Computed values

We ran r²SCAN+rVV10 on Br2 adsorbed at the hydroxylated (001) surface of anatase TiO2, with a terminal OH density of 4.7 nm⁻² (associative (non-dissociative) adsorption at 0.78 nm⁻²) (remark: the real surface's reconstruction is left out) and found that its Bader net charge on the adsorbed molecule or its fragments is -0.06 e and its VL shift upon adsorption is 0.22 eV. When AlMeCl2 adsorbed on hydroxylated monoclinic HfO2(-111), with 2.3 terminal OH and 2.3 bridging OH per nm² (associative (non-dissociative) adsorption at 0.76 nm⁻²) is calculated with r²SCAN+rVV10 (remark: a bond of the surface opens), the Bader net charge on the adsorbed molecule or its fragments is 0.18 e and the VL shift upon adsorption is 0.41 eV. When CHCHCHCHCHC adsorbed on Si-terminated C49-TiSi2(021) (axes a < c < b) is calculated with rev-vdW-DF2, the net adsorbate charge (Bader partitioning of the electron density) is -3.20 e, the ΔΦ_ads at an area of 1.36 nm² per adsorbate is -0.58 eV and the highest harmonic wavenumber of the adsorbate is 3068 cm-1. When surface-bound SiH2Br on (210)-oriented TiSi (silicon termination, axial lengths b < c < a) is calculated with rev-vdW-DF2, the net adsorbate charge (Bader partitioning of the electron density) is -0.64 e, the ΔΦ_ads at an area of 0.97 nm² per adsorbate is 0.20 eV and the highest harmonic wavenumber of the adsorbate is 2091 cm-1. When CF3C(O)CC(CF3)O_ads on iridium (111) is calculated with rev-vdW-DF2, the net adsorbate charge (Bader partitioning of the electron density) is -0.76 e, the ΔΦ_ads at an area of 1.61 nm² per adsorbate is 0.07 eV and the highest harmonic wavenumber of the adsorbate is 1446 cm-1. We ran rev-vdW-DF2 on CNH_ads on ruthenium (10-15) and found that its net adsorbate charge (Bader partitioning of the electron density) is -0.75 e, its ΔΦ_ads at an area of 1.35 nm² per adsorbate is -0.22 eV and its highest harmonic wavenumber of the adsorbate is 3330 cm-1. We ran rev-vdW-DF2 on SiCl adsorbed on the O-precovered (10.2 nm⁻²), Co/Si-terminated CoSi(100) surface (1.17 nm² surface supercell) (remark: the surface itself rearranges; the layer rearranges into a lower form than its reference; an adsorbed state may be short-lived; the layer has a lower arrangement that the search missed; may include a further rebuilding of the surface) and found that its net adsorbate charge (Bader partitioning of the electron density) is 0.37 e, its adsorption-induced work function shift Δφ is -0.11 eV and its highest harmonic wavenumber of the adsorbate is 592 cm-1. When Ta((CH3)3CN)(N(CH3)2)N adsorbed on N-terminated ε-TaN(10-11) is calculated with rev-vdW-DF2, the net adsorbate charge (Bader partitioning of the electron density) is -0.83 e, the ΔΦ_ads at an area of 1.96 nm² per adsorbate is -0.55 eV and the highest harmonic wavenumber of the adsorbate is 3029 cm-1. When BN/γ-TiAl(110) (Al-terminated) is calculated with rev-vdW-DF2, the net adsorbate charge (Bader partitioning of the electron density) is -2.58 e, the ΔΦ_ads at an area of 1.37 nm² per adsorbate is 0.00 eV and the highest harmonic wavenumber of the adsorbate is 1160 cm-1. When incoming O atom adsorbed on Rh(111) with 6.0 CO per nm² already on the surface (1.01 nm² surface supercell) is calculated with rev-vdW-DF2, the net adsorbate charge (Bader partitioning of the electron density) is -0.70 e, the adsorption-induced work function shift Δφ is 0.05 eV and the highest harmonic wavenumber of the adsorbate is 495 cm-1. When the CH2CNCH2 adsorbate on the Al/Rh-terminated RhAl(110) facet is calculated with rev-vdW-DF2, the net adsorbate charge (Bader partitioning of the electron density) is -1.22 e, the ΔΦ_ads at an area of 1.01 nm² per adsorbate is -0.59 eV and the highest harmonic wavenumber of the adsorbate is 3113 cm-1. We ran r²SCAN+rVV10 on CF2 adsorbed on TiN(111), with a full layer of O in the places of the next N (coverage 1.08 per nm², intact) (remark: an idealized termination) and found that its Bader net charge on the adsorbed molecule or its fragments is 0.22 e and its ΔWF on adsorption is 0.11 eV. We ran rev-vdW-DF2 on Me-amd adsorbed on Al-terminated θ-CuAl2(001) precovered with 8.2 N per nm² (1.46 nm² cell, Me-amd: N,N'-dimethylacetamidinate) (remark: the surface itself rearranges; the search may have missed a lower arrangement of the layer; may include a further rebuilding of the surface) and found that its net adsorbate charge (Bader partitioning of the electron density) is -0.91 e, its adsorption-induced work function shift Δφ is -0.75 eV and its highest harmonic wavenumber of the adsorbate is 3088 cm-1. When HfCp(NMe2)3 adsorbed on Si(100)-(2×1), with one H on each dimer atom (coverage 0.85 per nm², intact) is calculated with r²SCAN+rVV10, the Bader net charge on the adsorbed molecule or its fragments is 0.01 e and the VL shift upon adsorption is -0.26 eV. We ran r²SCAN+rVV10 on Mo(NtBu)2(NMe2)2 adsorbed on bare Cu(111) (associative (non-dissociative) adsorption at 0.67 nm⁻²) and found that its Bader net charge on the adsorbed molecule or its fragments is -0.10 e and its ΔWF on adsorption is -1.73 eV. We ran r²SCAN+rVV10 on atomic Cl adsorbed on bare α-quartz SiO2(0001), closed by siloxane bridges (surface coverage 0.70 /nm²) and found that its Bader net charge on the adsorbed molecule or its fragments is -0.06 e, its VL shift upon adsorption is 0.16 eV and its magnitude of the net Hirshfeld spin moment on the adsorbate is 0.90 Bohr magnetons. We ran rev-vdW-DF2 on CH2CCHC(CH2)O_ads on molybdenum (110) and found that its net adsorbate charge (Bader partitioning of the electron density) is -1.85 e, its ΔΦ_ads at an area of 1.12 nm² per adsorbate is -0.48 eV and its highest harmonic wavenumber of the adsorbate is 3109 cm-1. When cyclo[CH(SiH2)CHCHCHCH] adsorbed on Mo/Si-terminated tetragonal MoSi2(110) is calculated with rev-vdW-DF2, the net adsorbate charge (Bader partitioning of the electron density) is -1.50 e, the ΔΦ_ads at an area of 1.25 nm² per adsorbate is -0.37 eV and the highest harmonic wavenumber of the adsorbate is 3076 cm-1. When CO2 adsorbed on bare Cu2O(111) (coverage 0.81 per nm², intact) is calculated with r²SCAN+rVV10 (remark: distant slab atoms move, so it may depend on the cell's size; the surface is metastable, as it has a lower form), the Bader net charge on the adsorbed molecule or its fragments is -0.02 e and the VL shift upon adsorption is -0.41 eV. We ran rev-vdW-DF2 on SiH2_ads on cobalt (0001) and found that its net adsorbate charge (Bader partitioning of the electron density) is 0.21 e, its ΔΦ_ads at an area of 0.85 nm² per adsorbate is -0.28 eV and its highest harmonic wavenumber of the adsorbate is 2123 cm-1. When AlH3(NMe3) adsorbed on bare NiSi(010), in the setting Pnma, whose b is the shortest axis (associative (non-dissociative) adsorption at 0.89 nm⁻²) is calculated with r²SCAN+rVV10 (remark: the thin slab distorts; the surface is metastable, as it has a lower form; at best metastable, as a reacted form is lower in r2SCAN+rVV10), the Bader net charge on the adsorbed molecule or its fragments is 0.29 e and the ΔWF on adsorption is -2.12 eV. When AlEt3 adsorbed on bare Ti(0001) (coverage 0.84 per nm², intact) is calculated with r²SCAN+rVV10 (remark: the slab's magnetism is unchecked; the slab's magnetism is probably much exaggerated; at best metastable, as a reacted form is lower in r2SCAN+rVV10; some Bader basins are ill defined), the Bader net charge on the adsorbed molecule or its fragments is -1.90 e. When SiMe2(NMe2)2 adsorbed on hydroxylated monoclinic ZrO2(-111), with 4.5 bridging OH per nm² (associative (non-dissociative) adsorption at 0.75 nm⁻²) is calculated with r²SCAN+rVV10 (remark: a bond of the surface opens), the Bader net charge on the adsorbed molecule or its fragments is 0.07 e and the VL shift upon adsorption is -0.58 eV. We ran r²SCAN+rVV10 on Ti(NMe2)4 adsorbed on 4H-SiC(0001), with one OH on each top Si atom (associative (non-dissociative) adsorption at 1.02 nm⁻²) (remark: an idealized termination) and found that its Bader net charge on the adsorbed molecule or its fragments is 0.04 e and its VL shift upon adsorption is -0.18 eV.